DFT results

crystal; symmetry; theory; lightness (L*); a*; CIELAB yellow-blue coordinate b*; chroma in the CIE L*a*b* colour space
MnNi7; Fm-3m; r2SCAN meta-GGA; 83; 0.00; 2; 2
Ti₄Rh₃; #148; r2SCAN meta-GGA; 79; 3; 11; 11
NbVGa2; P4/mmm; r2SCAN meta-GGA; 78; 6; 9; 10
NiPd₃As₂; #72; r2SCAN meta-GGA; 75; 1; 3; 3